DFT results

## Al₂O₃ (aluminium oxide), lattice Al atom given an initial recoil energy, corundum lattice, 190-atom box at 0 K, 61.6 eV transferred to an atom with 6 bonds to O, knock-on direction roughly 3° from [0001̄], 61° from heading straight at a bonded atom, Al atom 3.8 Å ahead lying 0.2 Å off the initial line of flight, single simulation
r²SCAN molecular dynamics results
final N_int + N_off-site + N_antisite: 4
number of replacement atoms (excluding antisites): 1
final displacement of the primary knock-on atom: 1.9 Å